the gas-phase dissociative ionization e⁻ + Ag(dmae) → Ag + dmae⁺ (rearranged) + 2 e⁻, dmae: 2-dimethylaminoethoxo by CCSD(T)//ωB97X-D3(BJ) (remark: not checked against measurements) -> minimum energy thermochemically required for the reaction at 0 K 6.95 eV
gas-phase dissociative electron attachment e⁻ + PdF(hfac) → Pd(hfac) + F⁻, hfac: hexafluoroacetylacetonato by PBE0-D3(BJ)//ωB97X-D3(BJ) (remark: not checked against measurements) -> minimum energy thermochemically required for the reaction at 0 K -0.09 eV
gas-phase dissociative ionization e⁻ + HfCp(NMe2) → HfCp + NMe2⁺ (rearranged) + 2 e⁻ by PBE0-D3(BJ)//ωB97X-D3(BJ) (remark: not checked against measurements) -> minimum energy thermochemically required for the reaction at 0 K 9.66 eV
gas-phase dissociative ionization e⁻ + InMe2(OAc) → InMe2 + OAc⁺ (rearranged) + 2 e⁻ by CCSD(T)//ωB97X-D3(BJ) (remark: not checked against measurements) -> minimum energy thermochemically required for the reaction at 0 K 12.36 eV
gas-phase dissociative electron attachment e⁻ + Hf(SiCl3)(NMe2)3 → Hf(SiCl3)(NMe2)2 + NMe2⁻ by B2GP-PLYP-D3(BJ)//ωB97X-D3(BJ) (remark: not checked against measurements) -> minimum energy thermochemically required for the reaction at 0 K 4.17 eV
gas-phase dissociative electron attachment e⁻ + TeMe(OtBu) → Te(OtBu) + CH3⁻ by r2SCAN-D4//ωB97X-D3(BJ) (remark: not checked against measurements) -> minimum energy thermochemically required for the reaction at 0 K 2.16 eV
gas-phase dissociative electron attachment e⁻ + Si(nBu)F3 → SiF3 + nBu⁻ by CCSD(T)//ωB97X-D3(BJ) (remark: not checked against measurements) -> minimum energy thermochemically required for the reaction at 0 K 4.23 eV
gas-phase ion-pair formation e⁻ + Mo(CO)5(SMe2) → Mo(CO)5⁻ + Me2S⁺ + e⁻ by r2SCAN-D4//ωB97X-D3(BJ) (remark: not checked against measurements) -> minimum energy thermochemically required for the reaction at 0 K 7.62 eV
the gas-phase dissociative ionization e⁻ + La(NHMe)3 → La(NHMe)2 + NHMe⁺ (rearranged) + 2 e⁻ by ωB97M-V//ωB97X-D3(BJ) (remark: not checked against measurements) -> minimum energy thermochemically required for the reaction at 0 K 9.69 eV
gas-phase dissociative ionization e⁻ + Cu(MeCp)2 → Cu(MeCp)⁺ + MeCp + 2 e⁻ by B2GP-PLYP-D3(BJ)//ωB97X-D3(BJ) (remark: not checked against measurements) -> minimum energy thermochemically required for the reaction at 0 K 8.99 eV
the gas-phase ion-pair formation e⁻ + AlCl(NMe2)2 → AlCl(NMe2)⁻ + NMe2⁺ (rearranged) + e⁻ by B2GP-PLYP-D3(BJ)//ωB97X-D3(BJ) (remark: not checked against measurements) -> minimum energy thermochemically required for the reaction at 0 K 7.97 eV
gas-phase dissociative ionization e⁻ + ZrCl3(dmae) → ZrCl2(dmae) + Cl⁺ + 2 e⁻, dmae: 2-dimethylaminoethoxo by PBE0-D3(BJ)//ωB97X-D3(BJ) (remark: not checked against measurements) -> minimum energy thermochemically required for the reaction at 0 K 17.87 eV
the gas-phase dissociative ionization e⁻ + MgCp(SiH3) → MgCp + SiH3⁺ + 2 e⁻ by r2SCAN-D4//ωB97X-D3(BJ) (remark: not checked against measurements) -> minimum energy thermochemically required for the reaction at 0 K 10.77 eV
gas-phase dissociative ionization e⁻ + Ir(NMe2)3 → Ir(NMe2)2 + NMe2⁺ (rearranged) + 2 e⁻ by PBE0-D3(BJ)//ωB97X-D3(BJ) (remark: not checked against measurements) -> minimum energy thermochemically required for the reaction at 0 K 8.84 eV
gas-phase dissociative ionization e⁻ + VCl3(NHtBu) → VCl2(NHtBu) + Cl⁺ + 2 e⁻ by B2GP-PLYP-D3(BJ)//ωB97X-D3(BJ) (remark: not checked against measurements; spin-contaminated) -> minimum energy thermochemically required for the reaction at 0 K 15.73 eV
gas-phase ion-pair dissociation e⁻ + NbF2Cl3 → NbF2Cl2⁺ + Cl⁻ + e⁻ by CCSD(T)//ωB97X-D3(BJ) (remark: not checked against measurements; some of this molecule's thresholds have a large triples correction) -> minimum energy thermochemically required for the reaction at 0 K 7.74 eV
the gas-phase dissociative ionization e⁻ + VHEt3 → VHEt2 + C2H5⁺ + 2 e⁻ by PBE0-D3(BJ)//ωB97X-D3(BJ) (remark: not checked against measurements) -> minimum energy thermochemically required for the reaction at 0 K 9.89 eV
gas-phase dissociative ionization e⁻ + ZrCl3(NMe2) → ZrCl2(NMe2) + Cl⁺ + 2 e⁻ by CCSD(T)//ωB97X-D3(BJ) (remark: not checked against measurements) -> minimum energy thermochemically required for the reaction at 0 K 17.90 eV
electron-induced heterolytic dissociation NbCl5(C2H4) → NbCl5⁻ + C2H4⁺ in the gas phase by r2SCAN-D4//ωB97X-D3(BJ) (remark: not checked against measurements) -> minimum energy thermochemically required for the reaction at 0 K 7.44 eV
gas-phase dissociative ionization e⁻ + BMe3(SMe2) → BMe3⁺ + Me2S + 2 e⁻ by ωB97M-V//ωB97X-D3(BJ) (remark: not checked against measurements) -> minimum energy thermochemically required for the reaction at 0 K 10.06 eV
gas-phase ion-pair formation e⁻ + Si(CH2SiMe3)Cl3 → Si(CH2SiMe3)Cl2⁺ + Cl⁻ + e⁻ by CCSD(T)//ωB97X-D3(BJ) (remark: not checked against measurements) -> minimum energy thermochemically required for the reaction at 0 K 7.98 eV
the gas-phase ion-pair formation e⁻ + MoCpCl(CO) → MoCp(CO)⁺ + Cl⁻ + e⁻ by CCSD(T)//ωB97X-D3(BJ) (remark: not checked against measurements; some of this molecule's thresholds have a large triples correction) -> minimum energy thermochemically required for the reaction at 0 K 7.44 eV
gas-phase dissociative electron attachment e⁻ + SeMePh → SePh⁻ + CH3 by CCSD(T)//ωB97X-D3(BJ) (remark: not checked against measurements) -> minimum energy thermochemically required for the reaction at 0 K 0.26 eV
gas-phase dissociative electron attachment e⁻ + Mn(OH)(hfac) → Mn(hfac)⁻ + OH, hfac: hexafluoroacetylacetonato by r2SCAN-D4//ωB97X-D3(BJ) (remark: not checked against measurements) -> minimum energy thermochemically required for the reaction at 0 K 2.09 eV
gas-phase dissociative electron attachment e⁻ + BH(tBu)2 → B(tBu)2 + H⁻ by CCSD(T)//ωB97X-D3(BJ) (remark: not checked against measurements) -> minimum energy thermochemically required for the reaction at 0 K 3.66 eV
gas-phase ion-pair formation e⁻ + TiCl(NMe2) → TiCl⁻ + NMe2⁺ (rearranged) + e⁻ by PBE0-D3(BJ)//ωB97X-D3(BJ) (remark: not checked against measurements) -> minimum energy thermochemically required for the reaction at 0 K 8.38 eV
gas-phase dissociative electron attachment e⁻ + AsMe2(SiMe3) → AsMe2 + SiMe3⁻ by CCSD(T)//ωB97X-D3(BJ) (remark: not checked against measurements) -> minimum energy thermochemically required for the reaction at 0 K 1.93 eV
gas-phase dissociative electron attachment e⁻ + YPhCl2 → YCl2 + Ph⁻ by B2GP-PLYP-D3(BJ)//ωB97X-D3(BJ) (remark: not checked against measurements) -> minimum energy thermochemically required for the reaction at 0 K 2.40 eV
the gas-phase dissociative ionization e⁻ + Cr(CO)4(PMe3) → Cr(CO)3(PMe3)⁺ + CO + 2 e⁻ by ωB97M-V//ωB97X-D3(BJ) (remark: not checked against measurements; far from the other functionals; a ground state's spin is unsure) -> minimum energy thermochemically required for the reaction at 0 K 7.04 eV
gas-phase dissociative ionization e⁻ + YCl3(OMe2) → YCl2(OMe2)⁺ + Cl + 2 e⁻ by CCSD(T)//ωB97X-D3(BJ) (remark: not checked against measurements) -> minimum energy thermochemically required for the reaction at 0 K 11.09 eV
gas-phase ion-pair dissociation e⁻ + WCl5(NiPr2) → WCl4(NiPr2)⁺ + Cl⁻ + e⁻ by r2SCAN-D4//ωB97X-D3(BJ) (remark: not checked against measurements) -> minimum energy thermochemically required for the reaction at 0 K 5.85 eV
gas-phase dissociative ionization e⁻ + MgPhCl → MgCl⁺ + Ph + 2 e⁻ by ωB97M-V//ωB97X-D3(BJ) (remark: not checked against measurements) -> minimum energy thermochemically required for the reaction at 0 K 10.79 eV